Calculated properties

DFT-PBEsol gives Cu<sub>2</sub>Sn<sub>2</sub>AsP<sub>2</sub>Sb [C2] a volume of 23.2 Å³ per atom.

AM05 predicts that neutral antisite aluminum on the lanthanum sublattice in La<sub>2</sub>Pd<sub>4</sub>Al<sub>3</sub>Si [P-4m2] (calculated in a cell of 30 atoms) has a density of states within about 0.4 eV of the Fermi level of 0.588 states/eV per atom.

r2SCAN+rVV10+SOC predicts that LaIrPdAs<sub>2</sub> [P4/nmm] has a density of states within about 0.4 eV of the Fermi level of 0.423 states/eV per atom.

DFT-PBEsol gives a gold substitutional on copper in stannite CCdTS (1-in-8 replacement) a substitution energy of 0.88 eV.

r2SCAN+rVV10 predicts that a manganese substitutional on tin in α-stannous oxide (1-in-16 replacement) has a lattice constant a of 3.785 Å, a lattice constant c of 4.732 Å, a mean distance from the doped site to its 4 nearest neighbours of 2.083 Å and a change in volume per atom of -1.081 %.

DFT-PBEsol predicts that Sr<sub>2</sub>Ca<sub>2</sub>SiGe<sub>3</sub>N<sub>4</sub> [Pm] has a mean distance from Ge to its nearest neighbour of 1.843 Å and a mean distance from Si to its nearest neighbour of 1.701 Å.

DFT-r2SCAN gives a bismuth substitutional on nickel (site 1 of 2) in BaNi<sub>4</sub>O<sub>8</sub> [R-3m] (doped with 6.25% bismuth) a density of states within about 0.4 eV of the Fermi level of 0.134 states/eV per atom, a spin polarisation near the Fermi level of 80.45 %, a net spin moment of the cell of 9 μB and a largest spin moment on one atom of 0.839 μB.

DFT-r2SCAN gives SnSiGe<sub>2</sub> [P-4m2] a lattice constant a of 4.119 Å and a lattice constant c of 23.41 Å.

DFT-PBEsol gives the Ba<sub>3</sub>GeO (001) surface [Pnma] (14.9 Å thick film) a surface energy of 0.47 J/m².

DFT-HSE06 predicts that NaLi<sub>2</sub>Rh<sub>3</sub>S<sub>6</sub> [R-3] has a bulk modulus of 77 GPa.

DFT (LDA) predicts that a tin substitutional on germanium in Ca<sub>3</sub>PdGa<sub>3</sub>Ge<sub>2</sub> [P31m] (1-in-6 replacement) (remark: doubtful: it includes the strain energy of another functional's geometry) has a substitution energy of 0.34 eV.

DFT-PBEsol predicts that a neutral V-on-Ru antisite (14-fold site) in V2MoRu3 [P4/mmm] (24-atom cell, from the pure elements) has a formation energy of -0.62 eV.

DFT-r2SCAN gives a sulfur substitutional on oxygen (2-fold site) in In<sub>2</sub>Ti<sub>2</sub>O<sub>7</sub> [C2/m] (1-in-21 replacement) a substitution energy of 3.90 eV.

DFT-r2SCAN gives the Ba<sub>2</sub>AgSbO<sub>6</sub> (100) surface [I4/m] (5.6 Å thick film) an electron affinity of 5.20 eV.

DFT-PBEsol gives NiAu<sub>4</sub>Cu<sub>5</sub> [P4/mmm] a volume of 13.5 Å³ per atom.

r2SCAN+rVV10 gives the Ti<sub>3</sub>MoC<sub>4</sub> (11-20) surface [R-3m] (7.6 Å thick film) a calculated band gap of 0.00 eV.

r2SCAN+rVV10 predicts that a neutral Mg vacancy (site 4 of 4) in Mg4Ni5Sn6 [Cm] (45-atom cell) has a density of states within about 0.4 eV of the Fermi level of 0.472 states/eV per atom.

mBEEF predicts that neutral antisite aluminum on the rhodium sublattice in MgIrRhAl [F-43m] (32-atom cell, chemical potentials of the pure elements) (remark: doubtful: it includes the strain energy of another functional's geometry) has a formation energy of 0.98 eV.

HSE06+D3(BJ) predicts that a phosphorus substitutional on sulfur (next to 3 Bi) in Bi<sub>3</sub>SbS<sub>3</sub>Te<sub>3</sub> [Cm] (1-in-9 replacement) has a calculated widest gap near the Fermi level of 0.515 eV and a calculated gap between filled and empty levels of 0.000 eV.

mBEEF gives the neutral sulfur vacancy (next to 3 Ni and 1 S) in Ni<sub>3</sub>CuS<sub>8</sub> [R-3] (24-atom cell, chemical potentials of the pure elements) (remark: doubtful: it includes the strain energy of another functional's geometry) a formation energy of 0.33 eV.

r2SCAN+D3(BJ) gives a neutral Ta vacancy (site 1 of 4) in Ta5MoN6 [P-6] (36-atom cell) a density of states within about 0.4 eV of the Fermi level of 0.182 states/eV per atom.

DFT-PBEsol gives Nb5SiAs2 [I4/mcm] a lowest optical phonon at the zone centre (negative if imaginary) of 94.45 cm⁻¹.

DFT-PBEsol predicts that a tungsten substitutional on titanium in TiTa<sub>2</sub>Nb<sub>5</sub>C<sub>4</sub> [P3m1] (1-in-4 replacement) has a density of states within about 0.4 eV of the Fermi level of 0.508 states/eV per atom.

PET-OMat-S (machine-learned potential) predicts that HfZrTiPd<sub>2</sub>Ni<sub>2</sub>As<sub>4</sub> [Pm] has a bulk modulus of 128 GPa.